Computed values

| Formula | Space group | Method | Remark | Formation energy [eV atom⁻¹] |
|---|---|---|---|---|
| GaAl6N4As3 | No. 160 | DFT-r2SCAN | - | -0.61 |
| Ta3W2N5 | No. 187 | OFR2 | doubtful: it includes the strain energy of another functional's geometry | -0.93 |
| ordered PbSe0.8Te0.2 | No. 12 | DFT (LDA) | - | -0.48 |
| Hf3N4 | No. 12 | DFT (LDA) | doubtful: it includes the strain energy of another functional's geometry | -1.97 |
| ordered Zr0.25Ti0.75F2 | No. 160 | r2SCAN+D3(BJ) | - | -3.12 |
| InAl2NSb2 | No. 8 | DFT-PBEsol | - | -0.22 |
| CoNi2Cu3Zn3Al3 | No. 35 | DFT-HSE06 | - | -0.26 |
| Lu2C3N6 | No. 12 | DFT-r2SCAN | - | -0.96 |
| ordered ScSi0.75Ge0.25 | No. 8 | DFT-PBEsol | - | -0.91 |
| NbO2F | Cc | SCAN+rVV10 | - | -3.14 |
| CaHgBr2 | R-3m | RPA@r2SCAN | - | -1.76 |
| SrLaAg2P2 | P-3m1 | DFT-HSE06 | doubtful: it includes the strain energy of another functional's geometry | -0.87 |
| Al3GaTe6 | P1 | SevenNet-0 (machine-learned potential) | - | -0.44 |
| GaAlInBP4 | No. 6 | PET-OMAD-S (machine-learned potential) | - | -0.19 |
| WTe3Se8 | No. 166 | r2SCAN+SOC | doubtful: it includes the strain energy of another functional's geometry | -0.04 |
| BaGaAlS4 | No. 125 | DFT-HSE06 | - | -1.49 |
| MgSc2In | No. 225 | DFT-PBEsol | - | -0.33 |
| Zr2CS | No. 160 | RPA@r2SCAN | - | -1.56 |
| SrAg2Sn3 | P6/mmm | DFT-HSE06 | - | -0.23 |
| ZrPtGa5 | No. 123 | DFT-PBEsol | - | -0.50 |
| Ta3WN4 | No. 187 | RPA@r2SCAN | - | -0.95 |
| YCr2Ga2C | No. 123 | DFT-HSE06 | - | -0.27 |
| SrSn4Se5 | No. 71 | DFT (LDA) | doubtful: it includes the strain energy of another functional's geometry | -0.73 |
| LaYCu2O6 | No. 155 | DFT-PBEsol | - | -2.06 |
| AsSeBr | No. 160 | r2SCAN+D3(BJ) | - | -0.37 |
| Al4P3As | P-4m2 | DFT (LDA) | doubtful: it includes the strain energy of another functional's geometry | -0.57 |
| CsSr2F5 | No. 139 | rev-vdW-DF2 | - | -3.63 |
| K4GaB3C4 | No. 44 | DFT-PBEsol | - | 0.38 |
| WMoC2 | P-6 | PET-OMat-S (machine-learned potential) | - | 0.14 |
| CuGe2As3 | No. 9 | vdW-DF3-opt2 | doubtful: it includes the strain energy of another functional's geometry | 0.00 |
| Ti3Te4S2 | No. 1 | rVV10 | - | -0.80 |
| Fr2GeCl4 | I4/mmm | LDA+SOC | doubtful: it includes the strain energy of another functional's geometry | -1.64 |